DFT results

DFT (r2SCAN) predicts that stannite Cu2HgGeS4 (I-42m) has a heat capacity per unit mass at constant volume and 298 K of 0.345 J g⁻¹ K⁻¹. r²SCAN+rVV10 predicts that Sn(SCN)F (Pnma, orthorhombic) has a heat capacity per unit mass at constant volume and 298 K of 0.511 J g⁻¹ K⁻¹. r²SCAN+rVV10 predicts that MgSb (Pbca) has a heat capacity per unit mass at constant volume and 298 K of 0.323 J g⁻¹ K⁻¹. r²SCAN+rVV10 predicts that the calcium magnesium tin telluride Ca2MgSn3Te6 (C2/m, monoclinic) has a heat capacity per unit mass at constant volume and 298 K of 0.239 J g⁻¹ K⁻¹. DFT (r2SCAN) predicts that β-Si3N4 (P6_3/m, hexagonal) has a heat capacity per unit mass at constant volume and 298 K of 0.648 J g⁻¹ K⁻¹. r²SCAN+rVV10 gives the barium lutetium telluride BaLu2Te4 (Pnma, orthorhombic) a heat capacity per unit mass at constant volume and 298 K of 0.172 J g⁻¹ K⁻¹. r²SCAN+U gives the barium manganese oxide Ba2MnO3 (C2/c, monoclinic) a heat capacity per unit mass at constant volume and 298 K of 0.352 J g⁻¹ K⁻¹. DFT (r2SCAN) gives hexagonal YGaO3 (P6_3cm, hexagonal) a heat capacity per unit mass at constant volume and 298 K of 0.469 J g⁻¹ K⁻¹. r²SCAN+rVV10 gives the silver copper tantalum selenide AgCu2TaSe4 (P-42m, tetragonal) a heat capacity per unit mass at constant volume and 298 K of 0.259 J g⁻¹ K⁻¹. r²SCAN+rVV10 gives the zinc tungsten oxide ZnWO4 (C2/c, monoclinic) a heat capacity per unit mass at constant volume and 298 K of 0.352 J g⁻¹ K⁻¹. r²SCAN+U gives Ba2FeO4 (P21/c) a heat capacity per unit mass at constant volume and 298 K of 0.371 J g⁻¹ K⁻¹. r²SCAN+rVV10 gives SbAsSe3 (Pnma, orthorhombic) a heat capacity per unit mass at constant volume and 298 K of 0.278 J g⁻¹ K⁻¹. DFT (r2SCAN) gives PbTeF6 (P2_1/c, monoclinic) a heat capacity per unit mass at constant volume and 298 K of 0.389 J g⁻¹ K⁻¹. DFT (r2SCAN) predicts that the barium strontium fluoride Ba2SrF6 (Immm, orthorhombic) has a heat capacity per unit mass at constant volume and 298 K of 0.435 J g⁻¹ K⁻¹. DFT (r2SCAN) gives Na2S4O6·2H2O (C2, monoclinic) a heat capacity per unit mass at constant volume and 298 K of 0.954 J g⁻¹ K⁻¹. DFT (r2SCAN) gives KBPO4F (Cc) a heat capacity per unit mass at constant volume and 298 K of 0.750 J g⁻¹ K⁻¹. r²SCAN+rVV10 predicts that CsLa2CuSe4 (Cmcm) has a heat capacity per unit mass at constant volume and 298 K of 0.245 J g⁻¹ K⁻¹. DFT (r2SCAN) gives TbSF (P4/nmm, tetragonal) a heat capacity per unit mass at constant volume and 298 K of 0.321 J g⁻¹ K⁻¹. r²SCAN+U predicts that BaFeSn2F8 (P-1) has a heat capacity per unit mass at constant volume and 298 K of 0.466 J g⁻¹ K⁻¹. DFT (r2SCAN) gives barylite-1O (BaBe2Si2O7) a heat capacity per unit mass at constant volume and 298 K of 0.562 J g⁻¹ K⁻¹. DFT (r2SCAN) gives monoclinic PrSc3(BO3)4 a heat capacity per unit mass at constant volume and 298 K of 0.620 J g⁻¹ K⁻¹. DFT (r2SCAN) predicts that Ca4Sn3GeN8 (R-3m) has a heat capacity per unit mass at constant volume and 298 K of 0.451 J g⁻¹ K⁻¹. DFT (r2SCAN) predicts that La2OSeF2 (R-3m) has a heat capacity per unit mass at constant volume and 298 K of 0.329 J g⁻¹ K⁻¹. DFT (r2SCAN) predicts that the copper magnesium vanadium oxide CuMg2V2O8 (P2_1/c, monoclinic) has a heat capacity per unit mass at constant volume and 298 K of 0.688 J g⁻¹ K⁻¹. r²SCAN+rVV10 gives the strontium calcium telluride Sr4CaTe5 (I4/mmm, tetragonal) a heat capacity per unit mass at constant volume and 298 K of 0.237 J g⁻¹ K⁻¹. DFT (r2SCAN) predicts that the yttrium bismuth oxide YBiO4 (P2/c, monoclinic) has a heat capacity per unit mass at constant volume and 298 K of 0.328 J g⁻¹ K⁻¹. DFT (r2SCAN) predicts that the indium gallium nitride InGaN2 (Pmc2_1, orthorhombic) has a heat capacity per unit mass at constant volume and 298 K of 0.349 J g⁻¹ K⁻¹. r²SCAN+rVV10 gives Tm(OH)2Cl (P21/m) a heat capacity per unit mass at constant volume and 298 K of 0.412 J g⁻¹ K⁻¹. DFT (r2SCAN) predicts that the calcium tin sulfide CaSnS3 (R-3, rhombohedral) has a heat capacity per unit mass at constant volume and 298 K of 0.448 J g⁻¹ K⁻¹. r²SCAN+U gives the yttrium cobalt manganese oxide Y2CoMnO6 (P2_1/c, monoclinic) a heat capacity per unit mass at constant volume and 298 K of 0.499 J g⁻¹ K⁻¹. DFT (r2SCAN) predicts that the sodium lithium selenide NaLiSe (Pnma, orthorhombic) has a heat capacity per unit mass at constant volume and 298 K of 0.629 J g⁻¹ K⁻¹. DFT (r2SCAN) gives LaCuSeS (P2_1/c, monoclinic) a heat capacity per unit mass at constant volume and 298 K of 0.302 J g⁻¹ K⁻¹.